| crystal | space group | system | theory | remark | result |
|---|---|---|---|---|---|
| tetragonal Sc12GaAl3 | P4/mmm | neutral Vac_Sc center (site 5 of 5), 32-atom supercell, referenced to the pure elements | SevenNet-l3i5 (machine-learned potential) | - | formation energy 1.30 eV |
| orthorhombic TiNb2Mo3 | Cmm2 | (010) face, 6.8 Å thin film | r²SCAN+D3(BJ)-ATM | - | density of states within about 0.2 eV of the Fermi level 1.245 states/eV per atom |
| TiMoNi2Al4 | Pmm2 | neutral Mo-on-Ti antisite, 32-atom cell | DFT (r2SCAN) | - | density of states within about 0.4 eV of the Fermi level 0.566 states/eV per atom |
| monoclinic MnAsSe | P2_1/c | - | DFT (r2SCAN) | doubtful: it includes the strain energy of another functional's geometry | formation energy -0.23 eV per atom |
| FePt3Ga | C2/c | (001) surface, 8.7 Å film | HISS | doubtful: the cells may be in different spin or electronic states, so their differences needn't come from the stated change | magnetic moment 0.76 μB per atom |
| orthorhombic BaZn2Al5 | Immm | (010) face, 11.0 Å thin film | DFT (PBEsol) | doubtful | density of states within about 0.2 eV of the Fermi level 0.374 states/eV per atom |
| rhombohedral Y8As3Te4Se | R-3m | - | r²SCAN+SOC | - | density of states within about 0.4 eV of the Fermi level 0.380 states/eV per atom |
| monoclinic Ca8RhAg2 | C2/m | - | SOGGA | - | theoretical band gap 0.00 eV |